Computed values

r²SCAN+rVV10 predicts that Y4SbAsTe2 [P2/m, #10] has a density of states at the Fermi energy including spin-orbit interaction of 0.40 per eV per atom.

r2SCAN meta-GGA predicts that WVNbTa [F-43m, #216] has a density of states at the Fermi energy including spin-orbit interaction of 0.82 per eV per atom and a SOC-corrected cohesive energy of 6.56 eV atom⁻¹.

r2SCAN meta-GGA predicts that GaHf4SiC2 [P-6m2, #187] has a density of states at the Fermi energy including spin-orbit interaction of 0.32 per eV per atom.

r2SCAN meta-GGA gives Rh6LaGe3Sb [P-6m2, #187] a density of states at the Fermi energy including spin-orbit interaction of 0.40 per eV per atom.

r²SCAN+rVV10 predicts that Ag2GeSbTe4 [P2/m, #10] has a density of states at the Fermi energy including spin-orbit interaction of 0.28 per eV per atom.

r2SCAN meta-GGA predicts that MgZrBi [P4/nmm] has a density of states at the Fermi energy including spin-orbit interaction of 0.26 per eV per atom.

r²SCAN+rVV10 predicts that Pd2La2Te [P4/mbm, #127] has a density of states at the Fermi energy including spin-orbit interaction of 0.31 per eV per atom.

r2SCAN meta-GGA gives PtRhTa2 [I4/mmm, #139] a density of states at the Fermi energy including spin-orbit interaction of 0.63 per eV per atom and a SOC-corrected cohesive energy of 6.98 eV atom⁻¹.

r2SCAN meta-GGA predicts that Sn2Pt2La [P21/m, #11] has a density of states at the Fermi energy including spin-orbit interaction of 0.47 per eV per atom.

r²SCAN+rVV10 predicts that La3SbS2 [Immm, #71] has a density of states at the Fermi energy including spin-orbit interaction of 0.47 per eV per atom.

r2SCAN meta-GGA gives SnIn2Ir2RhY3 [Amm2, #38] a density of states at the Fermi energy including spin-orbit interaction of 0.62 per eV per atom.

r²SCAN+rVV10 gives BiLa5Sb4 [Immm, #71] a density of states at the Fermi energy including spin-orbit interaction of 0.11 per eV per atom.

r²SCAN+rVV10 predicts that TaInI6 [C2/m, #12] has a density of states at the Fermi energy including spin-orbit interaction of 0.06 per eV per atom.

r2SCAN meta-GGA gives Pd2GaTe [P21/c] a density of states at the Fermi energy including spin-orbit interaction of 0.33 per eV per atom.

r2SCAN meta-GGA gives SnGa2Ba8 [C2/m, #12] a density of states at the Fermi energy including spin-orbit interaction of 0.43 per eV per atom.

r2SCAN meta-GGA gives Ga6Ta10N [P-31m, #162] a density of states at the Fermi energy including spin-orbit interaction of 0.35 per eV per atom.

r2SCAN meta-GGA gives BiPt2BaAs [P21/m, #11] a density of states at the Fermi energy including spin-orbit interaction of 0.61 per eV per atom.

r2SCAN meta-GGA predicts that Al3Ir2CoZr3 [P-62m, #189] has a density of states at the Fermi energy including spin-orbit interaction of 0.45 per eV per atom and a SOC-corrected cohesive energy of 5.83 eV atom⁻¹.

r2SCAN meta-GGA predicts that Ir7Ti4Ge6 [Im-3m, #229] has a density of states at the Fermi energy including spin-orbit interaction of 0.29 per eV per atom.

r2SCAN meta-GGA gives Ca2Au2Hg3 [Cmmm] a density of states at the Fermi energy including spin-orbit interaction of 0.38 per eV per atom.

r2SCAN meta-GGA predicts that Zr2WMn3 [R-3m] has a density of states at the Fermi energy including spin-orbit interaction of 0.59 per eV per atom and a SOC-corrected cohesive energy of 4.82 eV atom⁻¹.

r2SCAN meta-GGA gives Ir3Ni2Co [C2/m, #12] a density of states at the Fermi energy including spin-orbit interaction of 1.04 per eV per atom and a SOC-corrected cohesive energy of 5.48 eV atom⁻¹.

r2SCAN meta-GGA gives Sn2Ru3Sc [P-3m1, #164] a density of states at the Fermi energy including spin-orbit interaction of 0.30 per eV per atom.

r²SCAN+rVV10 gives AuBi2Se2 [P21/m, #11] a density of states at the Fermi energy including spin-orbit interaction of 0.23 per eV per atom.

r2SCAN meta-GGA predicts that TiTaMo6 [Amm2] has a density of states at the Fermi energy including spin-orbit interaction of 0.55 per eV per atom.

r²SCAN+rVV10 predicts that Bi2La2Ca [P4/mbm, #127] has a density of states at the Fermi energy including spin-orbit interaction of 0.29 per eV per atom.

r2SCAN meta-GGA gives Sn4Ni15Cr [P4/mmm, #123] a density of states at the Fermi energy including spin-orbit interaction of 0.58 per eV per atom.

r2SCAN meta-GGA predicts that MnRaN2 [Cmce, #64] has a density of states at the Fermi energy including spin-orbit interaction of 0.28 per eV per atom.

r2SCAN meta-GGA predicts that Hf3ZrPt12 [P4/mmm] has a density of states at the Fermi energy including spin-orbit interaction of 0.05 per eV per atom and a SOC-corrected cohesive energy of 6.45 eV atom⁻¹.

r2SCAN meta-GGA predicts that Pt4Zn3In [I4/mmm] has a density of states at the Fermi energy including spin-orbit interaction of 0.20 per eV per atom.

r²SCAN+rVV10 predicts that TiNp3K4S8 [R-3m, #166] has a density of states at the Fermi energy including spin-orbit interaction of 0.15 per eV per atom.

r2SCAN meta-GGA gives Ti6GeSb2 [P-62m, #189] a density of states at the Fermi energy including spin-orbit interaction of 0.38 per eV per atom.